First-principles data

orthorhombic Hf3Ir3Co3AlIn2 (No. 44) by PBEsol -> mean atomic volume 15.4 Å³/atom
orthorhombic Ni2AuGa intermetallic (No. 51) by HSEsol -> N(E) within ~0.2 eV of E_F 0.369 states/eV per atom
trigonal SrOs2O6 (strontium osmium oxide) (No. 162) by HSEsol -> computed E_g 0.19 eV
chalcopyrite CdGeP2 (I-42d), Na substituting for Cd, 1 in 10 by PET-OMat-S (machine-learned potential) -> substitution energy 0.39 eV
rhombohedral Sc2Mn3Al intermetallic (No. 166), neutral manganese monovacancy (V_Mn), 24-atom supercell, elemental reference states by PBEsol -> formation energy E_f 2.29 eV
orthorhombic HfSn2SiO8 (No. 71) by PBEsol -> static dielectric constant 25.1
monoclinic ZrAuGe2 (zirconium gold germanide) (No. 12), mercury replacing gold (Hg_Au), 1 out of 8 by HSE06 -> N(E) within ~0.4 eV of E_F 0.353 states/eV per atom
Sc4SiTe3 (I4/mmm) by LDA -> N(E) within ~0.4 eV of E_F 0.477 states/eV per atom
monoclinic Bi2InO4F (No. 12), (010) facet, thickness t = 8.5 Å by r2SCAN+D3(BJ) -> electron affinity (EA) 3.75 eV
orthorhombic LiSrBi intermetallic (No. 62), neutral bismuth monovacancy (V_Bi), periodic cell with 24 atoms by MVS -> computed largest spacing between adjacent energy levels near the Fermi level 0.612 eV, computed E_gap (HOMO-LUMO) 0.000 eV
rhombohedral Ga3AlP2Sb2 (No. 160) by SevenNet-0 (machine-learned potential) -> ΔH_f -0.24 eV/atom
hexagonal Sc4SbS3 (No. 194), neutral scandium-on-antimony antisite (Sc_Sb), 48-atom supercell, elemental reference states by r2SCAN+D3(BJ)-ATM (remark: doubtful) -> formation energy E_f 3.27 eV